Calculated properties

* Y2Au2Bi in P4/mbm: r²SCAN+D3(BJ) density of states within about 0.2 eV of the Fermi level 0.486 states/eV per atom
* BaAl2Ge2 in I4/mmm, Ga_{Ge} center, 1 out of 10: SevenNet-0 (machine-learned potential) (remark: doubtful: it relaxed to a cell whose proportions differ from the given one's by over 8%) substitution energy 0.30 eV
* Sc4TiAl3 in P4/mmm, Lu_{Sc} center, 1 out of 16: DFT (r2SCAN) density of states within about 0.4 eV of the Fermi level 0.521 states/eV per atom, spin polarisation near the Fermi level -0.48 %, net spin moment of the cell 14.2 μB, largest spin moment on one atom 1.956 μB
* HgZn5Te6 in P3m1, neutral V_{Te} center (site 4 of 6), 36-atom host supercell, chemical potentials taken from the elemental phases: PET-MAD-S 1.6 (machine-learned potential) formation energy 1.61 eV